At the rVV10 level, GaSb3Se4Te2 in R3m (+1.6% biaxial strain in the (0001) plane) shows a softest optical mode frequency at q = 0 (negative if unstable) of -27.64 cm⁻¹.
At the PET-OMat-S (machine-learned potential) level, La3Y3InGa2Ge3 in C2, no. 5 ((001) biaxial strain, ε = +3%) shows a softest optical mode frequency at q = 0 (negative if unstable) of 62.76 cm⁻¹.
According to DFT (PBEsol), K2Na2SiO4 in C2/m, no. 12 has a softest optical mode frequency at q = 0 (negative if unstable) of -293.7 cm⁻¹.
At the r2SCAN meta-GGA level, SrHfF6 in Fm-3m (on the lattice of CaHfF6) shows a softest optical mode frequency at q = 0 (negative if unstable) of -108.8 cm⁻¹, a mean electronic dielectric constant ε∞ of 1.889, a static refractive index n(0) averaged over directions of 1.375 and a birefringence (ne − no) of 0.000.
According to rVV10, ZrSn2S4Se2 in Cm, no. 8 ((010) biaxial strain, ε = +1.5%) has a softest optical mode frequency at q = 0 (negative if unstable) of 37.55 cm⁻¹.
According to SevenNet-l3i5 (machine-learned potential), VMoO2 in R-3m, no. 166 has a softest optical mode frequency at q = 0 (negative if unstable) of -305.0 cm⁻¹.
According to BEEF-vdW, Ta2CrFe in P4/mmm, no. 123 has a softest optical mode frequency at q = 0 (negative if unstable) of 88.70 cm⁻¹.
At the r2SCAN meta-GGA level, Al4SiGe3P4 in Cm, no. 8 ((001) biaxial strain, ε = -1%) shows a softest optical mode frequency at q = 0 (negative if unstable) of 71.79 cm⁻¹.